First-principles data

SrSi2-type barium disilicide, Au incorporated on the Si sublattice, sublattice concentration 1/16 by HSE06 (remark: doubtful: it includes the strain energy of another functional's geometry) → substitution energy -0.7 eV